Simulation summary

C32H28MnO10 [P-1]; r2SCAN+rVV10; electron m* at 3° relative to the a axis 5.7 m₀; me* at 5° from the (010) plane normal 31 m₀
TlF3 (thallium(III) fluoride) [#62]; r2SCAN; electron density-of-states effective mass 0.32 m₀; conduction band effective density of states Nc at 300 K 4.5e+18 cm⁻³; energy difference between the first and second conduction bands 2.86 eV; hole effective mass mp* 7.8 m₀; valence band DOS mass 19 m₀; NV (300 K) 2e+21 cm⁻³
Pd7In [I4/mmm]; r2SCAN; minimum Pd–Pd interatomic distance 2.78 angstrom; Pd–In nearest-neighbor distance 2.79 angstrom
SrMg30NiO32 [P4/mmm]; r2SCAN+U; E_f -2.9 eV/atom
Ta4NiPt [#124]; r2SCAN; avg. Im ε_inter for λ from 800 to 2500 nm 44
La3Au4Zn7 [#12]; r2SCAN; zinc 3d occupation number per atom 10; occupied Zn 3d band centre relative to EF -7.47 eV
CaRu2SiP [#107]; r2SCAN; unscreened Drude plasma energy 4.00 eV; smallest principal Drude plasma energy ħω_p 3.91 eV; lowest volume plasmon energy Ep 20.13 eV; solar-weighted absorptance of an optically thick sample 52 %; visible transmittance T_vis at a film thickness of 10 nm 28 %; spectral width of the hyperbolic regime 0.00 eV
TaFeSi [#62]; r2SCAN; shear modulus of elasticity 114 GPa; E-modulus 286 GPa; Poisson's ratio 0.26; D_calc 10.8 g cm⁻³; modulus of hydrostatic compression 195 GPa; universal anisotropy index A^U 0.65
La6SnSe3S2 [#12]; r2SCAN+rVV10; CIE 1976 lightness 60; CIELAB red-green coordinate a* 1; b* coordinate in CIELAB colour space 5; CIELAB chroma C* 5
Rb2Cr2SnSe6 [#12]; r2SCAN+rVV10; distance to the convex hull 8 meV/atom; cohesive energy 3.59 eV/atom; D_calc 4.82 g cm⁻³; ΔHf (incl. SOC) -0.970 eV/atom
Ca2TiO(PO4)2 [#9]; r2SCAN; B/G 2.55; compressional wave velocity 6.87 km s⁻¹; transverse sound velocity 3.48 km s⁻¹; average elastic wave velocity vm 3.91 km s⁻¹; Debye temperature 517 K; minimum lattice contribution to the thermal conductivity 1.5 W m⁻¹ K⁻¹
Na3Ac2PuSe6 [#12]; r2SCAN+rVV10; Pu-projected spin moment magnitude from a calculation with spin-orbit coupling 4.67 μB; total spin moment (SOC included) 4.86 μB per formula unit
Zr2Co3Si [P63/mmc]; r2SCAN; real relative permittivity (n² − k²) at 633 nm -3.1; ε2 at 633 nm 24
CaVMnP2 [#119]; r2SCAN; shear modulus of elasticity 29.2 GPa; E-modulus 75.2 GPa; Poisson's ratio 0.29; D_calc 3.91 g cm⁻³; modulus of hydrostatic compression 55.7 GPa; universal anisotropy index A^U 1.4
LaScNi2Ge2 [#164]; r2SCAN; main component Vzz of the EFG tensor at La -5.64 ×10²¹ V/m²; EFG asymmetry (La) 0.00; absolute value of eQV_zz/h at the lanthanum nucleus 28.1 MHz; highest pure quadrupole resonance frequency of lanthanum 6.02 MHz; main component Vzz of the EFG tensor at Sc 1.83 ×10²¹ V/m²; EFG asymmetry (Sc) 0.00
RbGdCdS3 [#63]; r2SCAN+rVV10; E_f -1.6 eV/atom